Simulation summary

| compound | system | functional | mean bond length from Ta to the ligand's carbonyl O [Å] | mean bond length ⟨Ta–OH⟩ [angstrom] | count of donated hydrogen bonds to outer-sphere water | number of hydrogen bonds donated to the solute by outer-shell water molecules |
|---|---|---|---|---|---|---|
| aqueous [Ta(C5HF6O2)(OH)4] | octahedral, singlet, ligand bound by 2 carbonyl O; ligand, in any protonation state: hexafluoroacetylacetonate | B3LYP-D4/C-PCM with 12 explicit outer waters | 2.216 | 1.922 | 4 | 3 |